DFT results

With r2SCAN+rVV10, we obtain for a-Si19B38C43 (ρ = 2.527 g/cm³) (remark: a learned potential made the glass) a harmonic heat capacity (100 K) of 0.148 J/(g K), a harmonic heat capacity (150 K) of 0.332 J/(g K), a harmonic heat capacity (200 K) of 0.528 J/(g K), a harmonic heat capacity (250 K) of 0.709 J/(g K), a harmonic heat capacity (300 K) of 0.867 J/(g K) and a harmonic heat capacity (400 K) of 1.11 J/(g K).
With DFT-r2SCAN, we obtain for amorphous Fe63Pt15Si12B10 (remark: a learned potential made the glass) a harmonic heat capacity (100 K) of 0.184 J/(g K), a harmonic heat capacity (150 K) of 0.249 J/(g K), a harmonic heat capacity (200 K) of 0.286 J/(g K), a harmonic heat capacity (250 K) of 0.308 J/(g K), a harmonic heat capacity (300 K) of 0.322 J/(g K) and a harmonic heat capacity (400 K) of 0.338 J/(g K).
With r2SCAN+rVV10, we obtain for amorphous Si86Zn14 oxide (remark: a learned potential made the glass) a harmonic heat capacity (100 K) of 0.263 J/(g K), a harmonic heat capacity (150 K) of 0.400 J/(g K), a harmonic heat capacity (200 K) of 0.513 J/(g K), a harmonic heat capacity (250 K) of 0.609 J/(g K), a harmonic heat capacity (300 K) of 0.689 J/(g K) and a harmonic heat capacity (400 K) of 0.811 J/(g K).
Calculations on Fe76B16Y8 metallic glass with DFT-r2SCAN (remark: a learned potential made the glass) yield a harmonic heat capacity (500 K) of 0.462 J/(g K) and a harmonic heat capacity (600 K) of 0.469 J/(g K).
With r2SCAN+rVV10, we obtain for amorphous Ge20Sb12Se68 (remark: a learned potential made the glass) a harmonic heat capacity (500 K) of 0.295 J/(g K) and a harmonic heat capacity (600 K) of 0.297 J/(g K).
With r2SCAN+rVV10, we obtain for amorphous Bi63Pb24Zn13 oxide (remark: a learned potential made the glass; the cells have voids) a harmonic heat capacity (100 K) of 0.135 J/(g K), a harmonic heat capacity (150 K) of 0.174 J/(g K), a harmonic heat capacity (200 K) of 0.201 J/(g K), a harmonic heat capacity (250 K) of 0.220 J/(g K), a harmonic heat capacity (300 K) of 0.233 J/(g K) and a harmonic heat capacity (400 K) of 0.248 J/(g K).
With DFT-r2SCAN, we obtain for amorphous W63B37 (remark: a learned potential made the glass) a harmonic heat capacity (100 K) of 0.0972 J/(g K), a harmonic heat capacity (150 K) of 0.125 J/(g K), a harmonic heat capacity (200 K) of 0.145 J/(g K), a harmonic heat capacity (250 K) of 0.159 J/(g K), a harmonic heat capacity (300 K) of 0.169 J/(g K) and a harmonic heat capacity (400 K) of 0.183 J/(g K).
Calculations on a-Si29C71 (ρ = 2.052 g/cm³) with r2SCAN+rVV10 (remark: a learned potential made the glass) yield a harmonic heat capacity (500 K) of 1.10 J/(g K) and a harmonic heat capacity (600 K) of 1.19 J/(g K).